First-principles data

Within rev-vdW-DF2, HCOOH on an otherwise clean Ni(111) surface (coverage 1.20 per nm², intact) is found to have a min. d(O–Ni), adsorbate O to surface Ni of 2.00 Å.